SiO<sub>2</sub>(101) (α-cristobalite, 4.9 single silanols/nm²), band of the Si-O stretch of O bonded to Hf and Si (mixed with the Hf-O stretch of O bonded to Hf and Si; one mode per cell) at the reacting site before the step O-HfCl3* + O → O-HfOCl2* + Cl (earlier: HfCl4 binds at O-H and loses Cl as HCl), 1.6 nm² cell | rev-vdW-DF2 (remark: such values missed their lab check in r2SCAN+rVV10) | harmonic frequency: 998 cm^-1